Simulation summary

Task: estimate the GGA-PBEsol result for Re2Pb in I4/mmm (remark: without LO-TO splitting).
Answer: maximum zone-center phonon frequency (no LO-TO splitting) 201 1/cm

Task: estimate the PET-MAD-S 1.6 (machine-learned potential) result for ordered ZnS₀.₇₅Te₀.₂₅ in P3m1 (remark: without LO-TO splitting).
Answer: maximum zone-center phonon frequency (no LO-TO splitting) 331 1/cm